DFT results

[HSE06 ΔSCF on r2SCAN+rVV10 geometries] amorphous HfO2 with 6.7 OH groups/nm², surface Hf atom (bonded to 7 O, and to O of the adsorbate; 3.7 Å below the adsorbate-free surface's top heavy atom) beside reacted HCOOH (split into CHO2 (on Hf) and H (on O)), adsorbate coverage of 0.84 per nm² (remark: its lab check passed, but had no case like this; one small patch, and a learned potential made the glass; other products may be lower; less sure for a transition metal in a compound): Hf 4f7/2 CLS relative to the substrate component = 0.45 eV